{"compound": "underdense amorphous InGaZnO4 of density 5.53 g/cm³", "system": "O atom (bonded to 1 In, 1 Ga and 1 Zn; 3.42 Å from the defect) at an O vacancy (charge +2; the missing O was bonded to 2 In and 1 Ga; nearest metals In at 2.2 Å, Ga at 2.3 Å, In at 2.4 Å, In at 3.3 Å and Ga at 3.6 Å)", "method": "LAK on r²SCAN geometries", "remark": "such values missed their lab check; a learned potential made the glass", "C_Q(¹⁷O) [MHz]": 5.02}